Within DFT-PBEsol, substitutional molybdenum on the zirconium site in rock-salt zirconium(III) nitride (1 of 16 replaced) is found to have a density of states within about 0.4 eV of the Fermi level of 0.322 states/eV per atom. A neutral indium-site vacancy in Ge2InSbTe5 [P3m1] (cell size N_atoms = 36) was studied in rVV10 (remark: doubtful), where its density of states within about 0.4 eV of the Fermi level equals 0.374 states/eV per atom.